TiZr$_2$Hf$_2$S$_{10}$ [R3m, rhombohedral] / r²SCAN / enthalpy of formation: -1.40 eV per atom